DFT-PBE gives MnCoAs (space group Pmm2) an average DOS within approximately ±0.2 eV of the Fermi level of 0.623 states/eV per atom, a spin polarization near EF of -47.93 % and a highest spin moment of any atom of 2.635 μB.

DFT-PBE gives Mo6PtAl (space group Pm-3) an average DOS within approximately ±0.2 eV of the Fermi level of 0.526 states/eV per atom.